DFT results

At the r²SCAN level, MgZnO2 (Pmc21) with Ge on 3.12% of the Zn sites (6.6×10²⁰ cm⁻³) (ordered alloy, periodic array of neutral dopants, at the undoped r2SCAN lattice, site symmetry m, no spin-orbit coupling) (remark: not checked against measurements; another form is close in energy, and other methods may prefer it) shows a calculated Ē_IB − E$_{VBM}$ of the lowest in-gap impurity band of 0.09 eV, a calculated lower edge of the lowest in-gap impurity band relative to the VBM of 0.02 eV, a calculated upper edge of the lowest in-gap impurity band above the VBM of 0.13 eV, a fractional occupation of the lowest impurity band within the gap of 100 %, a Ge weight of the lowest impurity band in the band gap of 3 % and a Ge neighbor projection of the lowest in-gap impurity band of 14 %.